First-principles data

Task: estimate the r²SCAN+rVV10 result for the etch step (*Si)(*SiH)2SiF + F2(g) → (*Si)(*SiH)SiF2 + *SiHF (F2 breaking the Si-Si chain bond) on (110)-oriented silicon in which every top surface atom carries one H atom (1.25 nm² surface cell) (remark: the molecule's second half may instead land elsewhere or escape).
Answer: length of the new Si-F bond in the product (shorter of two) 1.61 Å and length of the new Si-F bond in the product (longer of two) 1.62 Å

Task: estimate the r²SCAN+rVV10 result for the etch step (*CH2)(*O)2SiF + HF(g) → (*CH2)(*O)SiF2 + *OH (HF breaking the Si-O back bond; CH2 in place of one of the site's O neighbours) on hydroxylated α-cristobalite SiO2(101) (4.9 OH/nm², single silanols) (1.63 nm² surface cell).
Answer: length of the newly formed Si–F bond in the product 1.59 Å and length of the newly formed O–H bond in the product 0.97 Å